DFT results

Hf3ZrTa4N4 (I4mm) | PBEsol | near-Fermi-level density of states (DOS, window half-width ≈ 0.4 eV): 0.448 states/eV per atom | modulus of rigidity (Hill average): 110.1 GPa | Young's modulus (Voigt–Reuss–Hill average): 286.0 GPa | ω_max(Γ) of the simulation cell: 594.5 1/cm | E_mix (ref. ZrTaN and HfTaN, both P4/nmm): 0.606 meV atom⁻¹ | Poisson's ratio (Voigt–Reuss–Hill average): 0.299
Nb3WC2N2 (Pmm2) | mBEEF (remark: doubtful: it includes the strain energy of another functional's geometry) | heat of formation: -0.5 eV per atom
RbLiHgTe (F-43m) | AM05 | frequency of the lowest Γ-point optical mode (negative values denote imaginary frequencies): 37.36 1/cm
As4Se3 (R-3m) | rVV10 | B0: 45 GPa
Ba2SrMn2O8 (R-3m) | r²SCAN | average volume per atom: 15 Å^3/atom
LuCuO2 (R-3m) | PBEsol | heat of formation: -2.4 eV per atom
Pb3Si5 (R3m) | MACE-MPA-0 (machine-learned potential) | C44: 19.99 GPa | Poisson's ratio (Voigt–Reuss–Hill average): 0.342 | vL (polycrystal): 3.919 km/s | transverse sound velocity vt of the polycrystalline aggregate: 1.920 km/s | Debye temperature from elastic constants: 211.9 K
HfTaCu (P4/mmm) | PET-OMat-S (machine-learned potential) | modulus of rigidity (Hill average): 50.99 GPa | Young's modulus (Voigt–Reuss–Hill average): 136.8 GPa | C11: 194.8 GPa | C12: 103.8 GPa | C13: 127.6 GPa | C33: 189.8 GPa
orthorhombic OsB2 (Pmmn), P = 3 GPa | PBEsol | near-Fermi-level density of states (DOS, window half-width ≈ 0.2 eV): 0.205 states/eV per atom | isotropically averaged Drude plasma energy: 4.602 eV | product of resistivity and electron mean free path, averaged over directions: 15.03 10⁻¹⁶ Ω m²
Y6MoO12 (R-3), -3% uniaxial deformation along [11-20] | r²SCAN | lattice constant c: 9.388 Å | D_calc: 5.386 g/cm3 | ⟨dNN⟩: 2.084 Å | minimum first-shell distance around O: 1.911 Å | maximum distance from O to its first-shell neighbors: 2.299 Å | mean strain normal to the load axis: 0.992 %
Mo6RuAg (Pm-3) | r²SCAN | near-Fermi-level density of states (DOS, window half-width ≈ 0.2 eV): 1.143 states/eV per atom
Ga4AlBN6 (R3), -2% uniaxial deformation along [0001] | DD-r2SCANH | calculated lowest direct bandgap: 4.810 eV
ilmenite-type ZnSnO3, +3.6% uniaxial deformation along [0001] | PET-MAD-S 1.6 (machine-learned potential) | frequency of the lowest Γ-point optical mode (negative values denote imaginary frequencies): 108.4 1/cm
Mg4PtCu (I422) | HSE06 (remark: doubtful: it includes the strain energy of another functional's geometry) | heat of formation: -0.5 eV per atom
Ti3Al3Si2C4 (P-3m1) | PBEsol | heat of formation: -0.3 eV per atom
CaNi4S6O2 (R-3m) | PBEsol+DMFT | largest screened d-shell local moment in the paramagnetic phase: 0.292 Bohr magnetons | maximum instantaneous local moment of a d shell: 1.180 Bohr magnetons | quasiparticle mass enhancement: 1.600
ZrPdIn5 (P4/mmm) | r2SCAN+SOC | calculated band gap: 0.0 eV
ScAuAg (I4mm), -2% uniaxial deformation along [110] | PET-MAD-S 1.6 (machine-learned potential) | average volume per atom: 18 Å^3/atom
CaMnBr5Cl (P1) | rVV10 | heat of formation: -1.4 eV per atom
Tl2NaInF6 (I4/m) | HSE06 | conduction-band effective mass: 0.54 m₀
ordered Ga0.25Al0.75As (P2/m) | r2SCAN+rVV10 | heat of formation: -0.2 eV per atom
InGa5P6 (Pmm2) | B3PW91 | calculated lowest direct bandgap: 2.605 eV
VNIBr3 (P-1) | HSE06+D3(BJ) (remark: doubtful) | conduction-band effective mass: 4.94 m₀
LiBa2CuSb2 (P-6m2) | LDA (remark: doubtful: the gap is so narrow that the bands may be inverted) | orientationally averaged effective hole mass (harmonic average): 0.095 m₀